{"formula": "α-cristobalite SiO2(101) surface with 4.9 single silanol groups per nm²", "case": "band of the Hf-O stretch of O bonded to Hf and O (mixed with the bend of OH bonded to Hf and Si; 2 modes per cell) at the reacting site after the step O-HfCl3* + H2O2 → O-HfCl2(OOH)* + HCl (earlier: HfCl4 binds at O-H and loses Cl as HCl), A_cell = 1.6 nm²", "xc": "GGA-PBEsol", "remark": "such values missed their lab check in r2SCAN+rVV10; the product may have lower forms; less sure, as it couples to atoms that were held", "harmonic band position averaged over modes with intensities as weights [cm⁻¹]": 559}